{"formula": "MgTi2VO6 (magnesium titanium vanadium oxide)", "sg": "#146", "xc": "r2SCAN+U", "electron DOS mass m_de [m0]": 9.3, "conduction band effective density of states N_c at 300 K [cm⁻³]": 7.1e+20, "energy separation to the next conduction band of the same spin [eV]": 0.00, "effective mass (holes) [m0]": 12, "valence-band density-of-states effective mass [m0]": 15, "effective density of states in the valence band at 300 K [cm⁻³]": 1.5e+21}